DFT results

compound  symmetry  case  theory  remark  result  observed
TiHf$_2$Se$_6$  C2/m, #12  -0.5% [010] uniaxial strain  BEEF-vdW  -  average DOS within approximately ±0.2 eV of the Fermi level 0.105 states/eV per atom  -
Co3Pd4Ni  Pmm2  -1% uniaxial strain along [010]  PBEsol  -  average DOS within approximately ±0.2 eV of the Fermi level 1.166 states/eV per atom; spin polarization near E$_F$ -76.82 %; maximum local spin moment 1.988 Bohr magnetons; E$_{strain}$ 1.094 meV atom⁻¹; uniaxial stress σ (positive in tension) -2.843 GPa  -
Ga$_3$S$_4$  C2/m, #12  -  r2SCAN+D4  -  average DOS within approximately ±0.2 eV of the Fermi level 0.162 states/eV per atom  -
Sc5Pt4Sn  P4/mmm  +0.8% uniaxial strain along [100]  MVS  -  average DOS within approximately ±0.2 eV of the Fermi level 0.592 states/eV per atom  -
CuAgAs2N4  I-4  -  AM05  -  average DOS within approximately ±0.2 eV of the Fermi level 0.273 states/eV per atom  -
Al$_3$Co  P6$_3$/mmc, #194  +2.25% [0001] uniaxial strain, lateral dimensions fixed  r²SCAN  -  average DOS within approximately ±0.2 eV of the Fermi level 0.189 states/eV per atom; E$_{strain}$ 6.277 meV atom⁻¹; uniaxial stress σ (positive in tension) 6.276 GPa  -
Zr$_2$N$_2$Te  P$\bar{3}$m1, #164  -0.75% [11$\bar{2}$0] uniaxial strain  HSE06  -  average DOS within approximately ±0.2 eV of the Fermi level 0.074 states/eV per atom  -
Sr2TiNbO6  C2/m  -  r²SCAN  -  average DOS within approximately ±0.2 eV of the Fermi level 0.213 states/eV per atom  -
GaInNi$_2$Fe$_4$  P$\bar{4}$m2, #115  in the Fe$_4$Ni$_2$AlGa lattice  r2SCAN-L  -  average DOS within approximately ±0.2 eV of the Fermi level 0.479 states/eV per atom; spin polarization near E$_F$ -10.41 %; maximum local spin moment 2.679 Bohr magnetons  -
CuZr$_6$P$_2$  P$\bar{6}$2m, #189  -  LDA  -  average DOS within approximately ±0.2 eV of the Fermi level 0.935 states/eV per atom  -
Al$_2$Ir$_3$Mn  P$\bar{3}$m1, #164  under 5 GPa  PBEsol+SOC  -  average DOS within approximately ±0.2 eV of the Fermi level 0.362 states/eV per atom; maximum local spin moment 3.339 Bohr magnetons; largest single-atom μ$_{orb}$ (magnitude) 0.076 Bohr magnetons  -
Zr3Rh2PdAl3  P-62m  -  WC  -  average DOS within approximately ±0.2 eV of the Fermi level 0.502 states/eV per atom  -
Sc5RhCu4  P4/mmm  -  r²SCAN  -  average DOS within approximately ±0.2 eV of the Fermi level 0.579 states/eV per atom  -
Ga$_3$Zn$_5$La$_2$  P$\bar{4}$m2, #115  -  HSE06  doubtful  average DOS within approximately ±0.2 eV of the Fermi level 0.293 states/eV per atom  -
PtNi$_5$Co$_4$  Amm2, #38  -  r²SCAN  -  average DOS within approximately ±0.2 eV of the Fermi level 0.787 states/eV per atom; spin polarization near E$_F$ -63.39 %; maximum local spin moment 2.018 Bohr magnetons  -
ZrSi$_4$C$_3$Ge$_2$  Imm2, #44  -  rev-vdW-DF2  -  average DOS within approximately ±0.2 eV of the Fermi level 0.264 states/eV per atom  -
InAu$_3$  Pmmn, #59  [010]–[100] shear strain: +2.25%  vdW-DF3-opt2  -  average DOS within approximately ±0.2 eV of the Fermi level 0.315 states/eV per atom  -
Ca2Fe2Cu  Immm  -  PBEsol  not the ground state  average DOS within approximately ±0.2 eV of the Fermi level 1.102 states/eV per atom; spin polarization near E$_F$ -61.32 %; modulus of rigidity (Hill average) 31.81 GPa; Young's modulus E in the Hill approximation 79.45 GPa; maximum local spin moment 2.285 Bohr magnetons; isotropic Poisson ratio (VRH) 0.249  -
Cu$_3$Pd$_5$  P4/mmm, #123  [100]–[001] shear strain: +0.75%  OFR2  -  average DOS within approximately ±0.2 eV of the Fermi level 1.103 states/eV per atom  -
MnTa$_5$  Cmmm, #65  (001) plane strained biaxially by -3%  PBEsol  -  average DOS within approximately ±0.2 eV of the Fermi level 0.972 states/eV per atom; E$_{strain}$ 30.01 meV atom⁻¹; average in-plane stress (tensile positive) -10.20 GPa  -
Cd$_4$CuAg  C2/m, #12  -  r²SCAN  -  average DOS within approximately ±0.2 eV of the Fermi level 0.205 states/eV per atom  -
L12 Co$_3$Nb  -  +1.6% [001] uniaxial strain, lateral dimensions fixed  WC  -  average DOS within approximately ±0.2 eV of the Fermi level 1.016 states/eV per atom; Fermi velocity averaged over the Fermi surface 2.550 10⁵ m/s  -
Ga$_3$Zn  P4/mmm, #123  +1.5% [110] uniaxial strain, lateral dimensions fixed  rMGGAC  doubtful: the run may have ended in a false, metastable or unconverged electronic or spin state  average DOS within approximately ±0.2 eV of the Fermi level 0.373 states/eV per atom; Fermi velocity averaged over the Fermi surface 12.53 10⁵ m/s  -
GaV$_2$C  P6$_3$/mmc, #194  (0001) plane strained biaxially by +1%  PBEsol  -  average DOS within approximately ±0.2 eV of the Fermi level 0.558 states/eV per atom; E$_{strain}$ 2.382 meV atom⁻¹; average in-plane stress (tensile positive) 3.346 GPa  -
Ir3PtNi2  P3m1  -  HSE06  -  average DOS within approximately ±0.2 eV of the Fermi level 0.509 states/eV per atom; spin polarization near E$_F$ 6.69 %; maximum local spin moment 1.324 Bohr magnetons  -
Ni$_2$Fe$_3$  P4/mmm, #123  -  HSE06  -  average DOS within approximately ±0.2 eV of the Fermi level 0.444 states/eV per atom; spin polarization near E$_F$ -58.26 %; maximum local spin moment 3.208 Bohr magnetons  Fe0.6Ni0.4 (alloy, Fm-3m): ordered moment = 2.44 μB (polycrystal, for Fe, 298 K, disordered, neutron scattering)
Sc5Bi4S  I4/mmm  -  HSE06  -  average DOS within approximately ±0.2 eV of the Fermi level 0.218 states/eV per atom  -
MoPt  Pmma  +1% uniaxial strain along [100], other dimensions held  r²SCAN  -  average DOS within approximately ±0.2 eV of the Fermi level 0.666 states/eV per atom; Fermi velocity averaged over the Fermi surface 4.001 10⁵ m/s; E$_{strain}$ 2.705 meV atom⁻¹; uniaxial stress σ (positive in tension) 5.623 GPa  -
Li$_3$Mg  Pm$\bar{3}$m, #221  -  GW (G₀W₀@PBE)  -  average DOS within approximately ±0.2 eV of the Fermi level 0.463 states/eV per atom  -
HfMg$_2$SbO$_6$  R3, #146  -  r²SCAN  doubtful: the average over energy may be far from the value at the Fermi level itself, and can even change the other way  average DOS within approximately ±0.2 eV of the Fermi level 0.427 states/eV per atom  -
rhenium hexachloride (ReCl$_6$)  P$\bar{3}$1m, #162  -  rev-vdW-DF2  -  average DOS within approximately ±0.2 eV of the Fermi level 0.654 states/eV per atom; spin polarization near E$_F$ 57.96 %; maximum local spin moment 0.759 Bohr magnetons  -
Ga$_2$Ni$_4$TaSc  P$\bar{6}$m2, #187  -  LDA  -  average DOS within approximately ±0.2 eV of the Fermi level 0.617 states/eV per atom  -